DFT results

r²SCAN run on Pd segregated at the Σ7 (321)[1̄11] symmetric tilt grain boundary in fcc Cu, most stable site, one solute atom per 0.96 nm² finished: r_min(Pd–Cu) measured from the solute = 2.53 Å, QTAIM charge of the Pd solute = -0.32 e, Pd solute Voronoi volume = 13.8 Å³